The (010) surface of ScBi3Se6 (P21/m) (4.0 Å film) was studied in DFT-LDA (remark: doubtful: it includes the strain energy of another functional's geometry), where its surface energy γ equals 0.38 J m⁻².